At the hybrid DFT (HSE06) level, InAlBSb3 [Cm] shows a computed smallest direct gap of 0.596 eV.
At the WC level, mercury(II) molybdate [C2/c, monoclinic] ((100) in-plane biaxial strain of -1.2%) shows a computed smallest direct gap of 2.484 eV.
According to DD-r2SCANH, ordered Sc$_{0.25}$Al$_{0.75}$N [Amm2, orthorhombic] (uniaxial strain ε = -0.8% along [010]) has a computed smallest direct gap of 5.001 eV.
According to DD-RSH-CAM, ordered Cs$_{0.5}$Rb$_{0.5}$VN$_2$ [F$\bar{4}$3m, cubic] (uniaxial strain ε = -2% along [110]) has a computed smallest direct gap of 1.361 eV.
At the TPSSh level, RbPBr$_6$ [C2/m, monoclinic] shows a computed smallest direct gap of 1.516 eV.
According to HSE12s, InSnSe$_3$ [P$\bar{3}$1m, trigonal] has a computed smallest direct gap of 1.354 eV.
According to hybrid DFT (HSE06), Ga$_4$NP$_2$As [Cm, monoclinic] ((001) in-plane biaxial strain of -1.2%) has a computed smallest direct gap of 0.416 eV.
At the DFT (r2SCAN) level, Mg2Si2PSbAs2 [C2] (-1.5% biaxial strain in the (001) plane) shows a computed smallest direct gap of 1.204 eV.
According to MGGAC, chalcopyrite silver aluminium sulfide ((110) in-plane biaxial strain of +1.2%) has a computed smallest direct gap of 2.962 eV. In the lab, unstrained AgAlS2 (chalcopyrite, I-42d) shows a band gap of 3.13 eV.
At the DFT (PBEsol) level, InSbS$_4$ [I$\bar{4}$, tetragonal] shows a computed smallest direct gap of 1.642 eV.
At the DFT-LDA level, ordered W$_{0.25}$Mo$_{0.75}$S$_{0.25}$Se$_{1.75}$ [P3m1, trigonal] (at a pressure of 4.5 GPa) shows a computed smallest direct gap of 1.029 eV.
According to hybrid DFT (HSE06), ordered Sc$_{0.5}$In$_{0.5}$N [R$\bar{3}$m, rhombohedral] (at a pressure of 10 GPa) has a computed smallest direct gap of 4.082 eV.
According to HSE06+D3, ScBrI$_2$ [C2/m, monoclinic] (at a pressure of 6 GPa) has a computed smallest direct gap of 1.882 eV.
At the mBEEF level, Mg$_2$HgSTe$_2$ [Imm2, orthorhombic] shows a computed smallest direct gap of 1.434 eV.
According to evGW0@r2SCAN, CdB$_2$GeO$_6$ [R$\bar{3}$, rhombohedral] has a computed smallest direct gap of 6.604 eV.
At the mBEEF level, ordered Hf$_{0.25}$Zr$_{0.75}$Se$_{1.5}$Te$_{0.5}$ [P3m1, trigonal] ((0001) in-plane biaxial strain of +1.5%) (remark: doubtful: the gap is so narrow that the bands may be crossed or inverted) shows a computed smallest direct gap of 0.490 eV.